Relaxed structures from a DFT study of the aqueous equilibrium [Ta(C3H2O4)(C3H3O4)(OH)2(H2O)] ⇌ [Ta(C3H2O4)(C3H3O4)(OH)3]⁻ + H⁺; ligand, in any protonation state: malonate

They can include metastable forms and fragments. Learned potentials proposed many of the starting structures.

A dissolved species (6 C, 6 H, 10 O and 1 Ta atoms, charge -1, singlet), relaxed in B3LYP-D4 in a continuum of water:
23
pbc="F F F"
Ta -0.601 0.917 0.861
O -1.164 -0.494 -0.538
C -1.036 -0.648 -1.824
O -1.44 -1.65 -2.409
C -0.325 0.462 -2.583
C -0.584 1.876 -2.1
O -0.585 2.07 -0.801
O -0.751 2.8 -2.885
H -0.545 0.385 -3.653
H 0.757 0.279 -2.442
O -0.38 -0.586 2.196
C 0.414 -1.623 2.341
O 0.402 -2.3 3.36
C 1.315 -1.966 1.17
C 2.001 -0.792 0.488
O 1.309 0.306 0.37
O 3.143 -0.898 0.05
H 2.06 -2.709 1.477
H 0.667 -2.428 0.403
O 0.097 2.364 1.88
O -2.417 1.127 1.386
H 0.854 2.963 1.806
H -3.189 0.546 1.45

A dissolved species (6 C, 8 H, 11 O and 1 Ta atoms, charge -1, singlet), relaxed in B3LYP-D4 in a continuum of water:
26
pbc="F F F"
Ta -0.119 -1.268 -1.526
O 1.38 0.116 -1.709
C 1.528 1.405 -1.556
O 2.565 1.981 -1.872
C 0.37 2.159 -0.929
C -1.018 1.754 -1.397
O -1.891 2.601 -1.578
O -1.243 0.482 -1.564
H 0.406 1.939 0.153
H 0.511 3.237 -1.061
O -0.04 -0.712 0.587
C 0.706 -1.034 1.596
O 1.551 -1.936 1.57
C 0.527 -0.198 2.852
C -0.786 0.536 3.07
O -1.548 0.772 2.014
O -1.115 0.932 4.177
H 1.307 0.586 2.808
H 0.75 -0.802 3.74
O -0.067 -1.607 -3.41
O -1.779 -2.153 -1.153
O 1.091 -2.647 -0.985
H -1.137 0.316 1.223
H -0.722 -2.084 -3.943
H -2.661 -1.765 -1.053
H 1.434 -2.609 -0.056

A dissolved species (6 C, 8 H, 11 O and 1 Ta atoms, charge -1, singlet), relaxed in B3LYP-D4 in a continuum of water:
26
pbc="F F F"
Ta -0.888 -0.366 -0.013
O -0.791 1.742 -0.322
C -0.158 2.712 0.254
O -0.264 3.881 -0.128
C 0.777 2.387 1.412
C 0.357 1.273 2.348
O -0.182 0.213 1.796
O 0.544 1.344 3.556
H 0.985 3.295 1.988
H 1.725 2.056 0.951
O 1.034 0.028 -0.749
C 1.981 -0.623 -1.351
O 3.024 -0.077 -1.713
C 1.737 -2.097 -1.612
C 1.094 -2.802 -0.438
O 0.091 -2.192 0.135
O 1.482 -3.903 -0.056
H 1.022 -2.155 -2.453
H 2.664 -2.599 -1.906
O -1.49 -0.468 -1.829
O -2.229 -1.625 0.684
O -2.809 0.707 0.593
H -1.207 0.103 -2.56
H -1.907 -2.538 0.74
H -3.612 0.161 0.546
H -2.982 1.543 0.129

A dissolved species (6 C, 6 H, 10 O and 1 Ta atoms, charge -1, singlet), relaxed in B3LYP-D4 in a continuum of water:
23
pbc="F F F"
Ta 1.068 -0.122 1.244
O 1.316 -2.751 -2.085
C 0.862 -2.273 -1.047
O 1.399 -1.24 -0.466
C -0.392 -2.859 -0.416
C -0.49 -2.835 1.099
O -0.028 -1.782 1.718
O -1.023 -3.76 1.706
H -0.547 -3.88 -0.781
H -1.232 -2.242 -0.785
O -0.854 0.433 -0.048
C -1.121 1.473 -0.645
O -2.264 1.535 -1.297
C -0.235 2.689 -0.641
C 1.265 2.412 -0.644
O 1.707 1.472 0.14
O 2.01 3.101 -1.33
H -0.457 3.214 0.308
H -0.488 3.368 -1.463
O 2.57 -0.446 2.11
O 0.127 0.915 2.598
H -2.396 2.387 -1.751
H -0.794 1.19 2.476

A dissolved species (6 C, 6 H, 10 O and 1 Ta atoms, charge -1, singlet), relaxed in B3LYP-D4 in a continuum of water:
23
pbc="F F F"
Ta 0.299 -1.04 -0.412
O -0.962 0.149 0.696
C -2.11 0.745 0.541
O -2.568 1.517 1.378
C -2.895 0.403 -0.716
C -2.09 0.208 -1.987
O -0.962 -0.455 -1.885
O -2.5 0.613 -3.067
H -3.385 -0.567 -0.512
H -3.68 1.149 -0.882
O 1.575 -1.17 1.152
C 2.398 -0.369 1.79
O 3.201 -0.795 2.609
C 2.276 1.113 1.493
C 2.103 1.49 0.03
O 1.344 0.711 -0.691
O 2.634 2.496 -0.429
H 3.128 1.652 1.922
H 1.359 1.458 2.007
O -0.669 -2.558 0.253
O 1.294 -2.003 -1.699
H -1.212 -2.597 1.055
H 1.421 -2.148 -2.646

A dissolved species (6 C, 8 H, 11 O and 1 Ta atoms, charge -1, singlet), relaxed in B3LYP-D4 in a continuum of water:
26
pbc="F F F"
Ta -1.441 1.189 0.908
O -0.3 -0.22 1.911
C 0.964 -0.449 2.122
O 1.371 -1.531 2.542
C 1.931 0.703 1.908
C 1.671 1.621 0.73
O 0.43 1.909 0.459
O 2.605 2.112 0.099
H 2.957 0.323 1.861
H 1.85 1.337 2.811
O -1.1 -0.092 -0.737
C -0.156 -0.8 -1.24
O 1.008 -0.826 -0.803
C -0.563 -1.636 -2.442
C 0.497 -2.507 -3.095
O 0.238 -3.2 -4.067
O 1.712 -2.489 -2.574
H -0.972 -0.964 -3.213
H -1.401 -2.288 -2.146
O -1.504 2.452 2.358
O -2.332 2.312 -0.378
O -2.961 0.172 1.496
H 1.701 -1.851 -1.787
H -0.839 3.134 2.541
H -2.388 2.193 -1.338
H -2.979 -0.606 2.072

A dissolved species (6 C, 6 H, 10 O and 1 Ta atoms, charge -1, singlet), relaxed in B3LYP-D4 in a continuum of water:
23
pbc="F F F"
Ta 0.192 -0.465 0.957
O 2.158 -0.139 0.613
C 2.905 0.808 0.091
O 4.124 0.796 0.204
C 2.189 1.89 -0.693
C 0.905 2.425 -0.076
O 0.131 1.559 0.513
O 0.613 3.614 -0.169
H 1.896 1.431 -1.656
H 2.877 2.715 -0.905
O -0.149 -0.775 -1.029
C -1.162 -1.004 -1.821
O -1.059 -0.958 -3.042
C -2.473 -1.382 -1.156
C -2.816 -0.667 0.138
O -1.834 -0.451 0.981
O -3.968 -0.349 0.4
H -2.384 -2.454 -0.897
H -3.299 -1.278 -1.869
O 0.177 -0.131 2.814
O 0.52 -2.359 1.093
H -0.364 -0.023 3.608
H 0.821 -2.803 1.9

A dissolved species (6 C, 6 H, 10 O and 1 Ta atoms, charge -1, singlet), relaxed in B3LYP-D4 in a continuum of water:
23
pbc="F F F"
Ta -0.325 -0.7 -0.376
O 1.485 -0.323 0.465
C 2.676 0.078 0.1
O 3.547 0.353 0.916
C 2.944 0.139 -1.392
C 1.797 0.591 -2.277
O 0.599 0.149 -1.979
O 1.995 1.3 -3.256
H 3.175 -0.898 -1.7
H 3.831 0.752 -1.587
O -1.167 -1.153 1.404
C -1.831 -0.539 2.358
O -1.996 -1.053 3.456
C -2.43 0.813 2.021
C -1.58 1.747 1.174
O -0.865 1.201 0.233
O -1.609 2.961 1.359
H -3.338 0.604 1.423
H -2.744 1.32 2.94
O 0.232 -2.532 -0.579
O -1.865 -0.863 -1.461
H -0.324 -3.262 -0.893
H -2.207 -0.686 -2.349

A dissolved species with 12 outer waters (6 C, 30 H, 22 O and 1 Ta atoms, charge -1, singlet), relaxed in B3LYP-D4 in a continuum of water:
59
pbc="F F F"
Ta 0.395 -1.121 1.469
O -0.459 -2.301 -0.06
C -0.356 -2.387 -1.338
O -1.117 -3.095 -2.017
C 0.757 -1.606 -2.015
C 0.96 -0.211 -1.464
O 1.011 -0.083 -0.174
O 1.084 0.763 -2.212
H 0.598 -1.57 -3.097
H 1.691 -2.162 -1.816
O 0.012 -2.546 2.836
C 0.45 -3.755 3.118
O 0.197 -4.294 4.186
C 1.237 -4.465 2.034
C 2.267 -3.634 1.286
O 2.024 -2.374 1.123
O 3.282 -4.17 0.83
H 1.708 -5.366 2.441
H 0.501 -4.784 1.273
O 1.345 0.112 2.5
O -1.336 -0.347 1.636
H 1.771 1.023 2.295
H -2.2 -0.633 1.184
O 0.931 2.989 -0.445
H 0.047 2.772 -0.059
H 1.071 2.302 -1.132
O -1.482 2.255 0.633
H -1.91 2.859 1.258
H -1.387 1.399 1.11
O -3.519 -3.441 -0.7
H -4.201 -3.584 -1.373
H -2.668 -3.416 -1.197
O 2.344 2.388 1.876
H 2 3.074 2.504
H 1.908 2.597 1.015
O 4.427 -2.536 -1.151
H 4.046 -3.091 -0.433
H 3.96 -1.691 -1.069
O 1.363 4.289 3.583
H 0.585 3.935 4.041
H 1.014 5.022 3.013
O -3.083 1.142 -1.411
H -2.521 1.628 -0.77
H -2.505 0.981 -2.196
O -3.54 -0.894 0.379
H -3.435 -0.249 -0.364
H -3.559 -1.791 -0.032
O 1.349 5.657 -0.569
H 1.184 4.681 -0.626
H 0.816 6.048 -1.278
O -1.491 0.727 -3.642
H -1.606 -0.208 -3.938
H -0.571 0.778 -3.323
O -1.852 -1.916 -4.429
H -1.604 -2.418 -3.621
H -2.791 -2.112 -4.567
O 0.52 6.32 1.95
H 0.781 6.103 1.018
H -0.445 6.406 1.928

A dissolved species with 12 outer waters (6 C, 30 H, 22 O and 1 Ta atoms, charge -1, singlet), relaxed in B3LYP-D4 in a continuum of water:
59
pbc="F F F"
Ta -0.21 0.217 -0.19
O -1.02 -1.102 -1.555
C -1.121 -1.21 -2.843
O -1.741 -2.133 -3.373
C -0.41 -0.163 -3.687
C -0.409 1.242 -3.122
O -0.166 1.365 -1.843
O -0.598 2.227 -3.83
H -0.813 -0.162 -4.706
H 0.649 -0.477 -3.735
O -0.077 -1.237 1.203
C 0.519 -2.385 1.346
O 0.295 -3.088 2.333
C 1.445 -2.854 0.244
C 2.157 -1.796 -0.581
O 1.559 -0.656 -0.746
O 3.245 -2.038 -1.105
H 2.172 -3.571 0.646
H 0.804 -3.409 -0.467
O 0.643 1.654 0.72
O -2.006 0.545 0.418
H 0.907 2.552 0.34
H -2.675 -0.197 0.497
O -2.858 3.128 -0.307
H -2.587 2.226 -0.027
H -3.027 3.605 0.52
O 3.761 0.153 -2.953
H 3.636 0.954 -2.398
H 3.607 -0.591 -2.337
O -0.943 4.357 -1.916
H -0.821 3.713 -2.645
H -1.631 3.942 -1.343
O 0.628 1.5 3.539
H 0.691 1.627 2.567
H 0.737 2.387 3.914
O 3.454 0.993 1.199
H 2.483 1.101 1.174
H 3.739 1.52 1.961
O 1.632 -5.523 2.718
H 1.247 -5.904 3.521
H 1.153 -4.675 2.591
O -2.02 0.666 3.33
H -1.1 0.957 3.529
H -2.077 0.761 2.359
O 1.281 3.887 -0.468
H 1.49 4.667 0.069
H 0.475 4.127 -1.009
O -2.328 -2.095 3.212
H -2.161 -1.133 3.36
H -1.446 -2.468 3.011
O -3.526 -1.607 0.801
H -4.475 -1.485 0.961
H -3.14 -1.87 1.68
O 3.583 2.386 -1.25
H 3.654 1.912 -0.392
H 2.78 2.936 -1.138
O -3.141 -3.537 -1.263
H -2.653 -3.074 -1.974
H -3.248 -2.866 -0.556

A dissolved species with 12 outer waters (6 C, 32 H, 23 O and 1 Ta atoms, charge -1, singlet), relaxed in B3LYP-D4 in a continuum of water:
62
pbc="F F F"
Ta 0.434 -0.218 -1.23
O 1.786 1.32 -1.41
C 1.8 2.611 -1.261
O 2.801 3.282 -1.517
C 0.555 3.274 -0.71
C -0.777 2.689 -1.128
O -1.775 3.422 -1.195
O -0.852 1.424 -1.37
H 0.605 3.154 0.388
H 0.578 4.349 -0.921
O 0.432 0.34 0.846
C 0.981 -0.064 1.929
O 1.896 -0.908 1.974
C 0.431 0.528 3.217
C -0.392 1.772 2.953
O -1.675 1.634 2.72
O 0.122 2.889 2.941
H 1.267 0.774 3.884
H -0.175 -0.255 3.699
O 0.581 -0.709 -3.044
O -1.166 -1.213 -0.83
O 1.752 -1.508 -0.642
H -2.006 0.661 2.659
H 0.565 -1.612 -3.474
H -2.077 -0.864 -0.615
H 1.995 -1.475 0.318
O 5.076 1.802 -2.177
H 4.278 2.331 -1.948
H 5.81 2.432 -2.125
O -2.695 -0.693 2.427
H -2.076 -1.447 2.271
H -3.123 -0.563 1.547
O 2.852 2.908 2.179
H 1.914 2.916 2.465
H 2.892 2.214 1.505
O -0.948 -2.675 1.594
H -0.877 -2.17 0.758
H -1.202 -3.574 1.286
O -3.6 -0.36 -0.164
H -4.308 -0.948 -0.468
H -3.839 0.55 -0.493
O -1.684 6.148 -0.624
H -2.611 6.408 -0.525
H -1.715 5.185 -0.82
O -4.193 2.129 -1.017
H -3.333 2.599 -1.146
H -4.606 2.115 -1.894
O -1.526 -3.676 -2.059
H -1.426 -2.79 -1.643
H -0.822 -3.688 -2.741
O 0.619 -3.24 -3.847
H 1.413 -3.5 -3.308
H 0.797 -3.518 -4.758
O -1.539 -5.097 0.295
H -0.789 -5.707 0.347
H -1.472 -4.682 -0.601
O 2.655 -3.626 -2.122
H 2.578 -4.426 -1.581
H 2.373 -2.886 -1.529
O 2.858 -1.918 4.372
H 2.489 -1.546 3.538
H 2.093 -2.304 4.825

A dissolved species with 12 outer waters (6 C, 32 H, 23 O and 1 Ta atoms, charge -1, singlet), relaxed in B3LYP-D4 in a continuum of water:
62
pbc="F F F"
Ta 1.084 -1.165 -1.173
O 2.565 0.095 -1.881
C 2.808 1.369 -1.911
O 3.794 1.833 -2.487
C 1.853 2.287 -1.17
C 0.388 1.911 -1.23
O -0.477 2.798 -1.297
O 0.07 0.663 -1.176
H 2.137 2.232 -0.103
H 1.992 3.322 -1.5
O 1.711 -0.471 0.74
C 2.414 -0.925 1.719
O 3.145 -1.923 1.652
C 2.309 -0.148 3.025
C 1.264 0.946 2.995
O 0.002 0.577 2.94
O 1.556 2.137 3.041
H 3.292 0.293 3.243
H 2.073 -0.864 3.827
O 0.715 -1.664 -2.978
O -0.512 -1.877 -0.401
O 2.268 -2.647 -0.794
H -0.184 -0.428 2.784
H 0.22 -2.497 -3.244
H -1.435 -1.501 -0.465
H 2.753 -2.608 0.069
O -2.87 1.846 -0.434
H -2.047 2.224 -0.838
H -3.604 2.391 -0.755
O -2.982 -0.865 -0.477
H -3.57 -1.202 -1.169
H -2.979 0.123 -0.573
O -0.127 5.161 0.241
H -0.202 4.399 -0.368
H -0.276 4.766 1.131
O 1.046 -5.065 -1.472
H 0.521 -5.356 -0.711
H 1.504 -4.247 -1.167
O -0.558 3.993 2.742
H 0.177 3.352 2.869
H -1.346 3.424 2.637
O 0.095 0.566 -4.607
H 0.304 -0.206 -4.038
H -0.375 1.176 -4.02
O -0.714 -1.807 2.441
H -1.683 -1.615 2.462
H -0.521 -1.923 1.484
O -5.736 -1.741 3.394
H -4.898 -1.421 2.98
H -6.377 -1.035 3.226
O -0.499 -3.958 -3.439
H -0.286 -4.377 -4.287
H 0.021 -4.46 -2.759
O -2.468 1.784 2.32
H -1.575 1.404 2.444
H -2.59 1.852 1.345
O -3.344 -0.938 2.27
H -3.352 -1.014 1.288
H -3.164 0.018 2.418
O 5.515 -0.061 -3.604
H 6.247 0.451 -3.979
H 4.911 0.614 -3.218

A dissolved species (6 C, 9 H, 11 O and 1 Ta atoms, singlet), relaxed in B3LYP-D4 in a continuum of water:
27
pbc="F F F"
Ta 0.11 1.27 0.925
O -1.667 0.415 1.063
C -2.459 -0.628 1.209
O -2.915 -0.948 2.291
C -2.81 -1.368 -0.08
C -1.572 -1.768 -0.85
O -0.932 -2.792 -0.318
O -1.174 -1.179 -1.848
H -3.409 -0.69 -0.704
H -3.398 -2.257 0.178
O 2.005 1.748 0.472
C 3.071 1.146 -0.015
O 4.192 1.599 0.155
C 2.838 -0.099 -0.851
C 1.735 -1.04 -0.412
O 1.711 -2.211 -0.793
O 0.796 -0.556 0.349
H 2.546 0.254 -1.858
H 3.776 -0.656 -0.965
O 0.456 1.133 2.779
O -0.45 3.079 0.828
O -0.315 1.325 -1.272
H 0.01 -2.812 -0.647
H -0.057 0.754 3.509
H -0.547 3.728 0.115
H -0.846 2.062 -1.615
H -0.694 0.491 -1.643

A dissolved species (6 C, 7 H, 10 O and 1 Ta atoms, singlet), relaxed in B3LYP-D4 in a continuum of water:
24
pbc="F F F"
Ta -0.85 1.027 0.34
O -0.026 1.835 -1.308
C 1.183 2.026 -1.792
O 1.372 2.731 -2.772
C 2.323 1.297 -1.107
C 2.266 1.223 0.408
O 1.079 1.05 0.942
O 3.277 1.292 1.091
H 3.281 1.723 -1.424
H 2.28 0.252 -1.465
O -0.18 -0.895 -0.587
C -0.317 -2.072 -0.235
O 0.228 -3.047 -0.911
C -1.128 -2.517 0.942
C -1.232 -1.545 2.107
O -1.212 -0.265 1.822
O -1.381 -1.954 3.246
H -2.159 -2.653 0.561
H -0.785 -3.497 1.295
O -2.441 0.714 -0.62
O -1.342 2.588 1.278
H 0.71 -2.704 -1.692
H -2.753 0.339 -1.456
H -2.192 3.053 1.338

A dissolved species (6 C, 11 H, 12 O and 1 Ta atoms, singlet), relaxed in B3LYP-D4 in a continuum of water:
30
pbc="F F F"
Ta -0.977 -0.082 1.787
O 1.054 0.14 1.189
C 1.91 1.122 1.209
O 1.783 2.122 1.919
C 3.132 0.95 0.329
C 2.994 0.147 -0.954
O 2.085 -0.818 -0.991
O 3.727 0.34 -1.908
H 3.882 0.413 0.941
H 3.561 1.931 0.092
O -1.27 0.666 -0.081
C -0.646 1.126 -1.134
O 0.15 2.052 -1.101
C -0.958 0.415 -2.447
C -2.224 -0.4 -2.409
O -2.041 -1.641 -1.924
O -3.311 -0.003 -2.775
H -1.031 1.163 -3.246
H -0.096 -0.238 -2.655
O -0.498 -1.314 3.16
O -0.721 1.549 2.729
O -0.739 -1.887 0.515
O -2.867 -0.191 2.001
H -0.815 -2.777 0.894
H 0.169 1.977 2.633
H -0.152 -2.219 3.17
H -3.583 0.238 1.508
H 1.524 -0.769 -0.173
H -2.892 -2.12 -1.902
H -1.152 -1.89 -0.378

A dissolved species (6 C, 7 H, 10 O and 1 Ta atoms, singlet), relaxed in B3LYP-D4 in a continuum of water:
24
pbc="F F F"
Ta -0.542 0.327 -0.133
O 2.569 -0.321 2.596
C 1.832 0.344 1.887
O 0.837 -0.207 1.22
C 1.997 1.846 1.749
C 1.67 2.44 0.393
O 0.578 1.982 -0.194
O 2.344 3.323 -0.109
H 1.284 2.298 2.465
H 3.009 2.136 2.053
O -1.328 -1.507 -0.048
C -1.314 -2.611 -0.77
O -1.732 -3.67 -0.336
C -0.805 -2.478 -2.195
C 0.33 -1.51 -2.452
O 0.326 -0.39 -1.737
O 1.182 -1.712 -3.295
H -1.661 -2.101 -2.787
H -0.539 -3.466 -2.588
O -1.588 0.766 1.711
O -1.992 1.231 -0.904
H -2.566 2.005 -0.801
H -1.34 0.345 2.553
H -2.548 0.927 1.721

A dissolved species with 12 outer waters (6 C, 31 H, 22 O and 1 Ta atoms, singlet), relaxed in B3LYP-D4 in a continuum of water:
60
pbc="F F F"
Ta 0.058 0.006 0.839
O 1.117 0.727 -0.733
C 2.365 0.807 -1.087
O 2.681 1.262 -2.19
C 3.419 0.282 -0.136
C 3.13 0.408 1.35
O 1.894 0.216 1.728
O 4.03 0.641 2.148
H 4.388 0.735 -0.372
H 3.5 -0.8 -0.35
O 0.828 -1.942 0.2
C 0.712 -3.109 0.62
O 1.097 -4.112 -0.092
C 0.117 -3.462 1.952
C -0.292 -2.343 2.889
O -0.456 -1.141 2.407
O -0.51 -2.599 4.069
H -0.792 -4.058 1.749
H 0.802 -4.144 2.477
O -1.35 -0.45 -0.363
O -0.676 1.588 1.472
H 1.376 -3.806 -1.05
H -2.051 0.167 -0.736
H -1.534 2.125 1.243
O -3.081 1.264 -1.359
H -2.567 1.749 -2.067
H -3.885 0.924 -1.78
O -1.713 1.691 4.225
H -1.612 0.858 4.749
H -1.211 1.544 3.403
O -4.165 2.145 3.137
H -4.668 1.318 3.098
H -3.323 1.917 3.613
O 4.395 -2.507 -2.302
H 4.536 -1.625 -2.711
H 3.436 -2.68 -2.379
O -1.526 2.576 -3.08
H -0.803 1.983 -3.42
H -1.946 2.949 -3.869
O -1.443 -0.591 5.737
H -1.129 -1.311 5.141
H -2.301 -0.896 6.067
O -2.82 2.792 0.881
H -3.097 2.267 0.091
H -3.429 2.549 1.628
O -2.676 5.495 0.241
H -2.763 4.543 0.476
H -3.587 5.806 0.139
O 1.645 -3.284 -2.429
H 1.556 -3.972 -3.108
H 0.916 -2.628 -2.605
O -0.376 -1.512 -2.782
H -1.124 -1.916 -3.248
H -0.738 -1.219 -1.913
O 4.889 0.045 -3.385
H 4.149 0.566 -3.003
H 4.758 0.091 -4.344
O 0.452 0.911 -3.921
H 0.161 0.035 -3.578
H 1.239 1.126 -3.377

A dissolved species with 12 outer waters (6 C, 31 H, 22 O and 1 Ta atoms, singlet), relaxed in B3LYP-D4 in a continuum of water:
60
pbc="F F F"
Ta 0.195 0.281 0.024
O 1.042 0.827 -1.713
C 2.236 0.948 -2.231
O 2.408 1.529 -3.298
C 3.374 0.302 -1.471
C 3.335 0.438 0.044
O 2.153 0.413 0.614
O 4.365 0.536 0.696
H 4.337 0.661 -1.85
H 3.307 -0.781 -1.682
O 0.816 -1.763 -0.464
C 0.527 -2.88 0.013
O 1.015 -3.962 -0.479
C -0.454 -3.054 1.138
C -0.531 -1.917 2.135
O -0.359 -0.704 1.684
O -0.802 -2.13 3.312
H -1.45 -3.114 0.658
H -0.281 -4.004 1.654
O -1.371 -0.097 -0.981
O -0.291 1.948 0.729
H 1.601 -3.769 -1.339
H -1.424 -0.217 -1.976
H -1.211 2.187 1.111
O 2.461 -2.573 2.34
H 2.409 -1.72 2.828
H 2.282 -3.249 3.009
O 1.098 -1.687 -4.088
H 1.047 -1.963 -5.015
H 0.243 -1.23 -3.906
O -2.136 2.188 4.319
H -2.898 1.947 4.867
H -1.477 1.465 4.463
O -0.235 0.211 4.69
H -0.532 -0.638 4.284
H -0.139 0.023 5.637
O -3.613 0.026 0.68
H -4.432 0.119 0.169
H -2.902 -0.088 0.011
O -1.231 -0.248 -3.6
H -2.011 -0.446 -4.14
H -0.962 0.688 -3.825
O 2.331 -0.005 3.471
H 2.241 0.327 2.558
H 1.452 0.136 3.885
O -0.9 3.647 -1.702
H -0.489 3.119 -0.993
H -1.793 3.852 -1.339
O 2.37 -3.477 -2.535
H 2.496 -4.271 -3.078
H 1.866 -2.833 -3.106
O -0.329 2.256 -4.046
H -0.601 2.762 -3.243
H 0.622 2.075 -3.895
O -3.283 4.186 -0.366
H -3.141 3.604 0.415
H -4.1 3.861 -0.774
O -2.641 2.385 1.665
H -2.534 2.329 2.651
H -3.078 1.541 1.385

A dissolved species with 12 outer waters (6 C, 33 H, 23 O and 1 Ta atoms, singlet), relaxed in B3LYP-D4 in a continuum of water:
63
pbc="F F F"
Ta 0.595 -0.647 1.093
O -1.262 -1.39 1.154
C -2.07 -2.415 1.197
O -2.461 -2.901 2.251
C -2.55 -2.942 -0.154
C -1.392 -3.214 -1.087
O -0.749 -4.331 -0.821
O -1.062 -2.444 -1.984
H -3.19 -2.169 -0.603
H -3.128 -3.859 0.011
O 2.48 -0.178 0.553
C 3.424 -0.647 -0.221
O 4.535 -0.122 -0.247
C 3.107 -1.806 -1.146
C 1.977 -2.746 -0.786
O 1.852 -3.827 -1.373
O 1.128 -2.368 0.114
H 2.822 -1.348 -2.11
H 4.021 -2.383 -1.338
O 0.969 -1.244 2.825
O 0.187 1.154 1.456
O -0.014 -0.102 -0.993
H 0.175 -4.309 -1.212
H 0.282 -1.534 3.529
H 0.129 2.027 0.942
H -0.709 0.621 -1.099
H -0.364 -0.872 -1.493
O -2.232 1.682 2.746
H -2.132 2.662 2.682
H -1.387 1.357 2.366
O -0.91 -1.949 4.429
H -1.521 -2.311 3.749
H -1.342 -1.108 4.729
O -0.077 3.352 0.123
H -0.707 2.97 -0.528
H 0.791 3.468 -0.356
O -2.132 0.395 5.166
H -1.591 0.917 5.779
H -2.179 0.936 4.339
O 1.977 1.158 -2.592
H 1.666 0.907 -3.493
H 1.367 0.682 -1.994
O -3.695 1.011 0.516
H -3.256 1.259 1.368
H -4.525 1.511 0.501
O 4.301 2.57 0.57
H 4.446 1.626 0.335
H 5.149 3.005 0.395
O 0.714 -2.407 -4.164
H 0.352 -3.009 -4.832
H 0.131 -2.515 -3.383
O 2.291 3.471 -1.154
H 2.192 2.705 -1.769
H 3.004 3.191 -0.534
O -1.835 1.762 -1.272
H -2.589 1.519 -0.666
H -2.207 1.834 -2.163
O -1.588 4.33 2.258
H -1.033 4.122 1.473
H -2.287 4.914 1.926
O 1.053 0.183 -5.009
H 0.19 0.545 -5.262
H 0.87 -0.75 -4.735

A dissolved species with 12 outer waters (6 C, 33 H, 23 O and 1 Ta atoms, singlet), relaxed in B3LYP-D4 in a continuum of water:
63
pbc="F F F"
Ta 0.391 -0.806 1.491
O -1.038 -2.154 1.57
C -1.543 -3.346 1.323
O -0.994 -4.378 1.666
C -2.871 -3.311 0.596
C -2.739 -2.883 -0.851
O -3.886 -2.637 -1.42
O -1.654 -2.812 -1.432
H -3.556 -2.618 1.107
H -3.329 -4.311 0.605
O 2.025 0.278 0.95
C 3.272 0.057 0.655
O 4.053 0.988 0.443
C 3.731 -1.381 0.535
C 3.103 -2.384 1.489
O 3.758 -3.317 1.94
O 1.837 -2.225 1.769
H 3.443 -1.706 -0.482
H 4.823 -1.43 0.603
O 0.387 -0.321 3.304
O -0.635 0.668 0.844
O 0.553 -1.47 -0.633
H -3.808 -2.333 -2.403
H 0.108 0.582 3.707
H -0.275 1.44 0.306
H 0.549 -0.727 -1.312
H -0.183 -2.066 -0.912
O -1.233 -2.532 -4.217
H -0.578 -1.839 -4.448
H -1.222 -2.605 -3.241
O 0.325 2.617 -0.639
H 0.559 2.032 -1.391
H 1.172 2.936 -0.243
O -2.34 2.225 2.405
H -2.44 3.058 1.921
H -1.833 1.641 1.797
O -3.811 -1.862 -3.87
H -3.933 -0.899 -3.896
H -2.87 -2.018 -4.153
O -2.355 0.562 -1.531
H -1.99 0.319 -0.66
H -2.467 1.538 -1.458
O 2.097 3.168 3.336
H 2.419 3.965 3.782
H 2.283 3.304 2.374
O 3.118 0.628 4.081
H 2.338 0.096 3.848
H 2.844 1.54 3.843
O 2.639 3.331 0.644
H 3.158 4.092 0.34
H 3.224 2.539 0.535
O -0.246 1.997 4.197
H -1.006 2.236 3.614
H 0.523 2.522 3.87
O 0.276 0.475 -2.39
H 0.435 0.182 -3.315
H -0.705 0.507 -2.274
O 0.621 -0.538 -4.941
H 0.352 0.02 -5.688
H 1.51 -0.855 -5.17
O -2.291 3.344 -1.196
H -2.748 3.617 -0.386
H -1.346 3.26 -0.937

A dissolved species with 12 outer waters (6 C, 35 H, 24 O and 1 Ta atoms, singlet), relaxed in B3LYP-D4 in a continuum of water:
66
pbc="F F F"
Ta -0.218 0.143 2.479
O 1.914 0.488 2.469
C 2.65 1.528 2.761
O 2.328 2.375 3.592
C 3.983 1.611 2.037
C 4.048 1.066 0.623
O 3.273 0.034 0.327
O 4.82 1.517 -0.209
H 4.696 1.005 2.626
H 4.351 2.643 2.044
O -0.11 1.311 0.796
C 0.635 1.991 -0.017
O 1.467 2.817 0.35
C 0.413 1.72 -1.501
C -0.675 0.706 -1.748
O -0.266 -0.548 -1.647
O -1.834 1.017 -1.998
H 0.154 2.669 -1.99
H 1.368 1.366 -1.916
O -0.075 -1.364 3.644
O -0.256 1.533 3.779
O 0.489 -1.313 0.99
O -2.07 -0.005 2.131
H 0.213 -2.259 1.17
H 0.593 2.007 3.963
H -0.125 -2.302 3.375
H -2.64 0.534 1.487
H 2.624 -0.112 1.068
H -1.009 -1.249 -1.753
H 0.318 -1.1 0.05
O 4.199 0.832 -2.919
H 4.467 1.062 -2.004
H 3.571 0.087 -2.796
O 2.949 3.054 -3.879
H 2.05 2.804 -4.142
H 3.367 2.212 -3.562
O -3.924 -0.715 -2.673
H -4.294 -0.583 -3.56
H -3.24 -0.02 -2.546
O -3.564 1.258 0.421
H -4.2 0.529 0.217
H -3.021 1.337 -0.384
O -0.49 -3.58 1.882
H -0.257 -4.478 1.6
H -1.418 -3.422 1.584
O 2.837 4.479 -1.466
H 2.367 3.876 -0.853
H 2.862 3.992 -2.321
O -2.053 -2.394 -1.756
H -1.793 -3.19 -2.244
H -2.823 -1.997 -2.237
O -5.082 -0.983 -0.17
H -4.799 -0.96 -1.113
H -4.465 -1.615 0.258
O 2.52 -1.285 -2.117
H 2.817 -0.997 -1.233
H 1.57 -1.069 -2.116
O -2.865 -2.499 0.922
H -2.561 -1.66 1.329
H -2.525 -2.475 0
O -7.76 -1.575 0.189
H -7.878 -2.513 -0.022
H -6.798 -1.407 0.047
O 3.252 -2.082 3.225
H 2.744 -1.269 3.057
H 3.176 -2.578 2.397
